First-principles data

crystal, system, method, shortest distance from the molecule's O to the surface's Ru [Å], net Bader charge of the adsorbed molecule [e]
bare Ru(0001), "H2O adsorbed on a full inhibitor layer of butyl(dimethylamino)dimethylsilane (bound by SiMe2(nBu)(NMe2) → SiC8H20N* + ½ H2; 1.9 per nm²), 1.57 nm² cell", r2SCAN+rVV10, 2.38, -0.02